Simulation summary

(101) surface of α-cristobalite SiO$_{2}$ with a single-silanol density of 4.9 nm⁻², Mg atom (in C5H5MgO3; bonded to C, and to 4 O of the surface) of the adsorbed product of the step O-Mg(C5H5)* + O3 → O-Mg(C5H5O3)* (earlier: MgCp2 binds at O-H and loses Cp as CpH), adsorbate coverage of 0.61 per nm²; r²SCAN+rVV10 (remark: the product may have lower forms); bond length Mg-C 2.19 Å; shortest bond length Mg-O (to the surface) 1.90 Å; longest bond length Mg-O (to the surface) 2.33 Å; height above the adsorbate-free surface's top heavy atom 0.3 Å